Computed values

## nickel monoaluminide, (110) thin film, about 14 Å thick, with Pt for the outermost Al
vdW-DF-C09 results
electronic DOS in a window of about ±0.2 eV centered on the Fermi energy: 0.552 states/eV per atom

## ZrWN$_{2}$ (P$\bar{6}$m2, hexagonal), (11$\bar{2}$0) facet, 7.3 Å film
DFT (PBE) results
electronic DOS in a window of about ±0.2 eV centered on the Fermi energy: 0.277 states/eV per atom

## Cu3Au-type VIr$_{3}$, (111) facet, 4.4 Å film
DFT (PBE) results
electronic DOS in a window of about ±0.2 eV centered on the Fermi energy: 1.224 states/eV per atom

## iron (Fm$\bar{3}$m, cubic), (111) facet, 11.8 Å film
WC results
remark: doubtful
electronic DOS in a window of about ±0.2 eV centered on the Fermi energy: 1.978 states/eV per atom

## W$_{2}$Ga$_{5}$ (P4/mbm, tetragonal), (100) facet, 4.5 Å film
r2SCAN+rVV10 results
electronic DOS in a window of about ±0.2 eV centered on the Fermi energy: 0.345 states/eV per atom

## BiSb3 (R3m)
DFT (PBEsol) results
remark: doubtful
electronic DOS in a window of about ±0.2 eV centered on the Fermi energy: 0.066 states/eV per atom

## TiPtSi2 (Pmc21), (010) surface, 14.0 Å film
DFT-LDA results
electronic DOS in a window of about ±0.2 eV centered on the Fermi energy: 0.632 states/eV per atom

## CoNiGeSi (P2$_{1}$, monoclinic)
DFT-LDA results
electronic DOS in a window of about ±0.2 eV centered on the Fermi energy: 0.449 states/eV per atom

## AlIn (P4/mmm, tetragonal), (101) facet, 5.1 Å film
DFT-LDA results
electronic DOS in a window of about ±0.2 eV centered on the Fermi energy: 0.615 states/eV per atom

## SnCuO$_{2}$ (P4mm, tetragonal), 2D slab, 2 layers
DFT (r2SCAN) results
remark: doubtful
electronic DOS in a window of about ±0.2 eV centered on the Fermi energy: 0.243 states/eV per atom

## Hf4PtCd (C2/m), (100) surface, 22.6 Å film
revPBE results
electronic DOS in a window of about ±0.2 eV centered on the Fermi energy: 0.940 states/eV per atom

## CoFe (Pm-3m), (110) surface, 11.7 Å film
DFT-LDA results
electronic DOS in a window of about ±0.2 eV centered on the Fermi energy: 0.845 states/eV per atom
spin polarization P close to the Fermi level: -56.49 %
largest atomic spin magnetic moment: 2.695 μB

## AgIn$_{2}$ (P$\bar{3}$m1, trigonal)
DFT (PBE) results
electronic DOS in a window of about ±0.2 eV centered on the Fermi energy: 0.332 states/eV per atom
mean Fermi velocity ⟨v$_{F}$⟩: 9.817 10⁵ m/s

## Ca2Au2Pb (P4/mbm), (100) surface, 4.0 Å film
DFT (PBEsol) results
remark: doubtful
electronic DOS in a window of about ±0.2 eV centered on the Fermi energy: 0.604 states/eV per atom

## Hg$_{2}$PBr (R3m, rhombohedral), 2D slab, 3 layers
DFT-LDA results
electronic DOS in a window of about ±0.2 eV centered on the Fermi energy: 0.136 states/eV per atom

## LiRuIn$_{2}$ (Fm$\bar{3}$m, cubic)
DFT (PBEsol) results
electronic DOS in a window of about ±0.2 eV centered on the Fermi energy: 0.493 states/eV per atom
mean Fermi velocity ⟨v$_{F}$⟩: 6.457 10⁵ m/s

## hcp silver, (0001) facet, 7.1 Å film
DFT-LDA results
remark: doubtful
electronic DOS in a window of about ±0.2 eV centered on the Fermi energy: 0.301 states/eV per atom

## NiCuAl (P3m1, trigonal)
DFT (PBEsol) results
electronic DOS in a window of about ±0.2 eV centered on the Fermi energy: 0.540 states/eV per atom
mean Fermi velocity ⟨v$_{F}$⟩: 4.878 10⁵ m/s

## Fe$_{3}$CoPtNi (Amm2, orthorhombic), (010) facet, 3.7 Å film
DFT (r2SCAN) results
electronic DOS in a window of about ±0.2 eV centered on the Fermi energy: 0.959 states/eV per atom
spin polarization P close to the Fermi level: -67.00 %
largest atomic spin magnetic moment: 3.234 μB

## molybdenum diarsenide (C2/m, monoclinic), (100) facet, 11.9 Å film
DFT (PBE) results
electronic DOS in a window of about ±0.2 eV centered on the Fermi energy: 0.578 states/eV per atom

## Ga (Cmce)
DFT (PBE) results
electronic DOS in a window of about ±0.2 eV centered on the Fermi energy: 0.217 states/eV per atom
mean Fermi velocity ⟨v$_{F}$⟩: 7.881 10⁵ m/s

## ThGeTe (I4/mmm, tetragonal), (100) facet, 8.3 Å film
DFT (r2SCAN) results
remark: doubtful
electronic DOS in a window of about ±0.2 eV centered on the Fermi energy: 0.217 states/eV per atom

## B19 TiPt, (001) facet, 14.5 Å film
DFT (PBE) results
electronic DOS in a window of about ±0.2 eV centered on the Fermi energy: 0.996 states/eV per atom

## HfSnSe$_{4}$ (P2/m, monoclinic)
PBE+D3(BJ) results
electronic DOS in a window of about ±0.2 eV centered on the Fermi energy: 0.225 states/eV per atom

## PdNiGeSi (Pmn2$_{1}$, orthorhombic)
DFT (r2SCAN) results
electronic DOS in a window of about ±0.2 eV centered on the Fermi energy: 0.271 states/eV per atom

## TiAl$_{4}$ (Immm, orthorhombic)
DFT-LDA results
electronic DOS in a window of about ±0.2 eV centered on the Fermi energy: 0.671 states/eV per atom

## TiVGe$_{2}$Si$_{2}$ (F222, orthorhombic)
DFT (PBEsol) results
electronic DOS in a window of about ±0.2 eV centered on the Fermi energy: 0.342 states/eV per atom
Hill-averaged shear modulus G$_{H}$: 116.2 GPa
modulus of elasticity (Hill average): 278.1 GPa
Poisson's ratio (Hill): 0.196
isotropic aggregate V$_{P}$: 7.184 km/s
transverse elastic wave velocity in the polycrystal: 4.415 km/s

## fluorite-type platinum dialuminide, (110) facet, 10.4 Å film
DFT (PBE) results
electronic DOS in a window of about ±0.2 eV centered on the Fermi energy: 0.458 states/eV per atom

## TiIrO$_{4}$ (Cmmm, orthorhombic)
DFT-LDA results
electronic DOS in a window of about ±0.2 eV centered on the Fermi energy: 0.373 states/eV per atom

## B2 AlPt, (110) facet, 8.7 Å film
DFT (PBEsol) results
electronic DOS in a window of about ±0.2 eV centered on the Fermi energy: 0.393 states/eV per atom

## CuIn$_{2}$ (C2/m, monoclinic), (010) facet, 7.1 Å film
DFT-LDA results
remark: doubtful
electronic DOS in a window of about ±0.2 eV centered on the Fermi energy: 0.376 states/eV per atom

## NbW (Cmmm, orthorhombic), (100) facet, 9.6 Å film
DFT-LDA results
electronic DOS in a window of about ±0.2 eV centered on the Fermi energy: 1.233 states/eV per atom